Computed values

r2SCAN run on Sr2MnPt7P3 (I-4m2) finished: volume per atom = 17.4 A^3/atom
r2SCAN run on Ta4Ni9Cu3 (Pmm2) finished: number of electrons in occupied 5d states per Ta atom = 4.2, occupied Ta 5d band centre relative to EF = -3.30 eV, number of electrons in occupied 3d states per Ni atom = 8.8, occupied Ni 3d band centre relative to EF = -2.35 eV, number of electrons in occupied 3d states per Cu atom = 9.6, occupied Cu 3d band centre relative to EF = -3.76 eV
r2SCAN+rVV10 run on rhombohedral lead europium iodide Pb3EuI8 (R-3m, #166) finished: μ_Eu = 6.93 μB
r2SCAN+rVV10 run on K2PbPuS4 (P2/m) finished: effective hole mass along a direction 6° from the a axis = 0.50 m0, effective hole mass parallel to b = 1.4 m0, m* of holes at 6° from the normal to (001) = 4.2 m0
r2SCAN run on monoclinic Hf3CuBi intermetallic (C2/m, #12) finished: colour parameter L* = 76, CIE a* = 2, colour coordinate b* = 3, colour coordinate C* (CIELAB) = 3
r2SCAN run on Ni3Sn2 (Pnma) finished: stiffness matrix element C11 = 244 GPa, stiffness matrix element C12 = 93.1 GPa, stiffness matrix element C13 = 104 GPa, stiffness matrix element C22 = 277 GPa, stiffness matrix element C23 = 89.9 GPa, stiffness matrix element C33 = 233 GPa
r2SCAN run on cubic LaCuAgIn intermetallic (F-43m, #216) finished: absorption cross section per unit volume of a small sphere in water from 400 to 700 nm = 24 μm²/μm³, absorption cross section per unit volume of a small sphere in water from 700 to 1350 nm = 4.2 μm²/μm³
r2SCAN run on tetragonal Ti3NbZn2 intermetallic (P4/mmm, #123) finished: average imaginary part of the interband relative permittivity (800–2500 nm) = 47